Calculated properties

Task: estimate the DFT-PBEsol result for BCu₂LaZn₂ (P4/mmm).
Answer: elastic stiffness coefficient c33 173.7 GPa, elastic stiffness coefficient c44 60.16 GPa, intraband plasma frequency ωp (isotropic average) 3.838 eV, basal-plane Drude plasma energy ħω_p 4.237 eV, ρ × λ (directional average) 14.40 10⁻¹⁶ Ω m² and (ρλ)_ab 12.12 10⁻¹⁶ Ω m²

Task: estimate the DFT-PBEsol result for Au₄Pd₂Sr (I4/mmm).
Answer: elastic stiffness coefficient c33 216.3 GPa, elastic stiffness coefficient c44 33.19 GPa, ν (Hill average) 0.360, speed of sound (longitudinal, polycrystalline) 3.609 km/s, transverse elastic wave velocity in the polycrystal 1.688 km/s and elastic-constant Debye temperature TD 213.6 K

Task: estimate the DFT-PBEsol result for TiIrRuAl6 (P4mm).
Answer: elastic stiffness coefficient c33 248.6 GPa, elastic stiffness coefficient c44 56.97 GPa, ν (Hill average) 0.301, speed of sound (longitudinal, polycrystalline) 6.027 km/s, transverse elastic wave velocity in the polycrystal 3.215 km/s and elastic-constant Debye temperature TD 411.4 K

Q: What does DFT-PBEsol give for Al₃Cu₃Pt₂ (P6̄2m)?
A: The elastic stiffness coefficient c33 is 255.1 GPa, the elastic stiffness coefficient c44 is 67.12 GPa, the ν (Hill average) is 0.332, the speed of sound (longitudinal, polycrystalline) is 4.966 km/s, the transverse elastic wave velocity in the polycrystal is 2.488 km/s and the elastic-constant Debye temperature TD is 346.1 K.

Q: What does DFT-PBEsol give for TiWCAs (P63mc)?
A: The elastic stiffness coefficient c33 is 330.9 GPa, the elastic stiffness coefficient c44 is 174.8 GPa, the ν (Hill average) is 0.259, the speed of sound (longitudinal, polycrystalline) is 6.110 km/s, the transverse elastic wave velocity in the polycrystal is 3.485 km/s and the elastic-constant Debye temperature TD is 491.1 K.

Task: estimate the DFT-PBEsol result for GeRh₂SiSr₂ (P4mm).
Answer: elastic stiffness coefficient c33 23.50 GPa, elastic stiffness coefficient c44 26.09 GPa, intraband plasma frequency ωp (isotropic average) 3.512 eV, basal-plane Drude plasma energy ħω_p 3.221 eV, free-carrier plasma energy in the c direction 4.032 eV and ρ × λ (directional average) 19.48 10⁻¹⁶ Ω m²

Task: estimate the BLYP result for AuBa₂BrO₂ (R3̄m).
Answer: elastic stiffness coefficient c33 57.77 GPa, elastic stiffness coefficient c44 10.59 GPa, ν (Hill average) 0.335, speed of sound (longitudinal, polycrystalline) 3.121 km/s, transverse elastic wave velocity in the polycrystal 1.555 km/s and elastic-constant Debye temperature TD 168.9 K

Task: estimate the optPBE-vdW result for LaAuN (P4/nmm).
Answer: elastic stiffness coefficient c33 174.1 GPa, elastic stiffness coefficient c44 44.83 GPa, ν (Hill average) 0.295, speed of sound (longitudinal, polycrystalline) 4.111 km/s, transverse elastic wave velocity in the polycrystal 2.217 km/s and elastic-constant Debye temperature TD 277.3 K

Task: estimate the DFT-PBEsol result for Al₂In₂NSb₃ (P4̄m2).
Answer: elastic stiffness coefficient c33 76.94 GPa, elastic stiffness coefficient c44 27.12 GPa, ν (Hill average) 0.343, empirical-model Hv 3.178 GPa, speed of sound (longitudinal, polycrystalline) 4.100 km/s and transverse elastic wave velocity in the polycrystal 2.003 km/s

Task: estimate the rVV10 result for ordered WSe₁.₅Te₀.₅ (P6̄m2).
Answer: elastic stiffness coefficient c33 54.95 GPa, elastic stiffness coefficient c44 14.95 GPa and ν (Hill average) 0.226

Q: What does DFT-PBEsol give for CTaZr (P31m)?
A: The elastic stiffness coefficient c33 is 345.6 GPa, the elastic stiffness coefficient c44 is 94.24 GPa, the ν (Hill average) is 0.301, the speed of sound (longitudinal, polycrystalline) is 5.729 km/s, the transverse elastic wave velocity in the polycrystal is 3.058 km/s and the elastic-constant Debye temperature TD is 413.1 K.

Task: estimate the DFT-PBEsol result for Ru₃SiZr₂ (R3̄m).
Answer: elastic stiffness coefficient c33 321.8 GPa, elastic stiffness coefficient c44 50.98 GPa, intraband plasma frequency ωp (isotropic average) 3.805 eV, basal-plane Drude plasma energy ħω_p 3.384 eV, free-carrier plasma energy in the c direction 4.531 eV and ρ × λ (directional average) 11.15 10⁻¹⁶ Ω m²